Boltzmann equation in PET-MAD, on a structure that the potential relaxed and DFT didn't gives LaMgIO6 (space group P-31c) (temperature: 300) an average lattice thermal conductivity at 300 K from the Boltzmann transport equation with a machine-learned potential of 6.94 W m-1 K-1, a phonon thermal conductivity in the direction of highest conductivity at 300 K from Boltzmann transport calculations with an ML potential of 7.43 W m-1 K-1, a lowest principal lattice thermal conductivity (LTC) at 300 K from a phonon BTE calculation with a machine learning potential (MLP) of 5.96 W m-1 K-1, an anisotropy factor κ_lat(max)/κ_lat(min) at T = 300 K from the BTE with MLIP force constants of 1.25, an average lattice thermal conductivity without isotope scattering at 300 K from the Boltzmann transport equation with a machine-learned interatomic potential of 6.96 W m-1 K-1 and a mean ratio of phonon linewidth to phonon frequency at 300 K from the Boltzmann equation with MLIP force constants of 1.36 %.

r2SCAN predicts that intermetallic HoScPd(102) surface (space group Pnma, #62) has an E_surf of 1.28 J m-2.

r2SCAN gives InMo3Se4 (indium molybdenum selenide) (space group P-1, #2) a D_calc of 6.88 g/cm³, a crystal binding energy relative to isolated atoms of 4.24 eV/atom and an electronic density of states at the Fermi level N(EF) of 0.082 per eV per atom.

HSE06 gives Ga3Al3O8 (gallium aluminum oxide) (space group Cm, #8) a HSE06 lattice thermal conductivity in the a direction at 300 K from the phonon BTE of 12.80 W m-1 K-1, a HSE06 phonon thermal conductivity in the b direction at 300 K from Boltzmann transport theory of 29.96 W m-1 K-1, a lattice thermal conductivity along the c axis at 300 K (BTE, HSE06) of 8.64 W m-1 K-1, a mean free path above which phonons carry half of the heat at 300 K (Boltzmann transport, HSE06) of 105.4 nm, an orientation-averaged phonon thermal conductivity at 300 K excluding phonon-isotope scattering (BTE with the HSE06 hybrid functional) of 18.30 W m-1 K-1 and a HSE06-BTE ratio of four-phonon to total scattering for heat-conducting modes at T = 300 K of 3.8 %.

r2SCAN, from the Fermi surface predicts that CuSe (space group P-3m1) has an average plasma frequency ωp of 3.45 eV.

r2SCAN+rVV10 predicts that the (01-12) surface of ZnCN2 (space group R-3m) has an ionization potential (IP) of 5.25 eV.

r2SCAN, for the best-conducting or the mean polarisation predicts that ScCd2 (space group P6222) (remark: above a zero of ε1 at 2.46 eV that is too damped to count) has a first plasmon energy Ep (best-conducting or mean polarisation) of 9.02 eV.

r2SCAN+rVV10 predicts that TiTe (titanium telluride) (space group P63/mmc, #194) has a formation energy from the elements of -0.78 eV/atom.